First-principles data

* monoclinic VZrS3Se (Pm): rVV10 mean atomic volume 21 Å³/atom
* Ti2VPtN (P4/mmm), -1% biaxial strain in the (110) plane: OFR2 mean atomic volume 13 Å³/atom
* orthorhombic SnNaScS4 (Imma): PBEsol mean atomic volume 23 Å³/atom
* trigonal Na2KCl3 (P-3m1): PBEsol0 mean atomic volume 24 Å³/atom
* HfHgS2 (R-3m): PBEsol mean atomic volume 24 Å³/atom
* CdPbHg6Se8 (Pm): r²SCAN mean atomic volume 31 Å³/atom
* Ga3AuO6 (P-1): PBEsol mean atomic volume 11 Å³/atom
* orthorhombic Pd3PtMg2 (Cmmm), +1.5% (001) biaxial strain: HSE12s mean atomic volume 16 Å³/atom